| Formula | Space group | Case | measured | Method | B_0 [GPa] |
|---|---|---|---|---|---|
| CrTiTaO6 | P42nm | - | - | r2SCAN+U | 235 |
| VFeCoSi | F-43m | - | - | r2SCAN | 242 |
| Cs2In3Sb3Te | Cm | - | - | r2SCAN+rVV10 | 19 |
| CdAs2O6 | P-31m | - | - | PBE | 128 |
| YbAlSi | P-6m2 | - | - | r2SCAN | 68 |
| NbRe | Fd-3m | - | - | r2SCAN | 280 |
| HfRuSi | P-62m | - | - | r2SCAN | 214 |
| Ba2FeN3 | Cmce | - | - | r2SCAN | 81 |
| Hf4NiPd | P4/nbm | - | - | PBE | 134 |
| Al2UO6 | P-31m | - | - | r2SCAN+U | 226 |
| In2Ti3TeO12 | P2 | - | - | r2SCAN | 176 |
| LuFe2Si2 | I4/mmm | - | - | r2SCAN | 133 |
| Cu4TiSe4 | I-42m | - | - | r2SCAN+rVV10 | 74 |
| HfOs3 | Pm-3m | - | - | PBE | 286 |
| CaAg2 | P6/mmm | - | - | r2SCAN | 49 |
| Mg3B5C | P-62m | - | - | PBE | 159 |
| TiBe2C2 | I4/mmm | - | - | r2SCAN | 238 |
| LaEuAl2O6 | R32 | - | - | PBE | 179 |
| NaNbS2 | P63/mmc | - | - | PBE | 77 |
| zinc-blende CdS | F-43m | spin-restricted | CdS (P63mc): bulk modulus = 61.5 GPa | r2SCAN+rVV10 | 63 |
| Ta2V3Al15 | I4/mmm | - | - | PBE | 125 |
| Ag2AuIn4Sn2 | P-3m1 | - | - | r2SCAN | 62 |
| cubic Laves phase GdNi2 | - | - | - | r2SCAN | 125 |
| RbNaPtSe2 | Cmc21 | - | - | r2SCAN+rVV10 | 34 |
| Y3CuAl3Ge2 | P-62m | - | - | r2SCAN | 88 |
| CaIr4Zn2Ge2 | Immm | - | - | r2SCAN | 176 |
| SrMg(CO3)2 | R-3 | - | - | r2SCAN | 90 |
| SrHg2 | P6/mmm | - | - | r2SCAN | 37 |
| Ta2CuSnAs4 | I-42m | spin-restricted | - | r2SCAN | 66 |
| VNiBe | Pnma | - | - | r2SCAN | 196 |
| Cs4Fe3I5O24 | P2 | - | - | r2SCAN+U | 95 |
| CoO(OH) | Pmn21 | spin-restricted | - | r2SCAN | 229 |